First-principles data

Compound & Symmetry & Case & experimental value & Functional & Remark & Result \\
\hline
Pd3CuIn2 & P4/mmm, No. 123 & - & - & LDA & - & volume 15 Å³ per atom \\
AgZn3InO5 & P1, No. 1 & - & - & PBEsol & without LO-TO splitting & highest Γ-point phonon frequency 571 cm⁻¹ \\
YInN2 & I-42d, No. 122 & - & - & LDA & - & m_e* 0.37 m_0 \\
Ga3PAsSb & P3m1, No. 156 & in the unit cell of In3PAsSb & - & WC & - & computed band gap 0.0 eV \\
B3 AlAs & - & +3% [110] uniaxial strain & unstrained AlAs (F-43m): static permittivity 10.06 (300 K) & PBEsol & - & static dielectric constant κ 12 \\
Fe2Bi2O7 & C2/m, No. 12 & - & - & LDA & - & maximum spin magnetic moment on a single atom 2.217 μB \\
ZnAl2SnO6 & R3, No. 146 & - & - & PBEsol & - & elastic Debye temperature θ_D 655.9 K \\
3R-TaS2 & R3m, No. 160 & biaxial ε_∥ = +1%, (0001) plane & - & HSE06+D3(BJ) & - & computed band gap 0.0 eV \\
Cd2HgZn3S6 & P3m1, No. 156 & biaxial ε_∥ = -2%, (10-10) plane & - & r2SCAN & without LO-TO splitting & highest Γ-point phonon frequency 349 cm⁻¹ \\
CaV2O6 & C2/m, No. 12 & -1% [001] uniaxial strain & - & HSE06+BSE & - & binding energy E_b of the lowest-energy direct exciton 1.800 eV; optical gap (lowest bright exciton) 2.703 eV; refractive index at 589 nm including excitonic effects 2.130 \\
In3Ga2AlP6 & P3m1 & - & - & r2SCAN & - & harmonic mean of the directional hole effective masses 0.298 m_0 \\
BaTiSe3 & P4mm, No. 99 & - & - & r2SCAN & - & calculated density 5.357 g/cm^3; average nearest-neighbor distance 2.662 Å; lattice parameter along the a axis 5.021 Å; cell parameter along the c axis 5.190 Å; average Se-site bond length (first coordination sphere) 2.496 Å \\